Simulation summary

## O(2×2)/Ru(0001) surface with hcp-site O at 1/4 ML coverage, Br atom (in Br3Ti; bonded to Ti, and to 3 Ru of the surface) of reacted TiBr4 (split into Br3Ti (on O and Ru) and Br (on Ru)), adsorbate coverage of 0.99 per nm²
r²SCAN+rVV10 results
remark: other products may be lower
r(Br-Ti): 2.75 Å
shortest Br(adsorbate)–Ru(surface) bond length: 2.60 Å
d$_{max}$(Br–Ru) to the surface: 2.83 Å
vertical position with respect to the top non-H surface atom prior to adsorption: 1.0 Å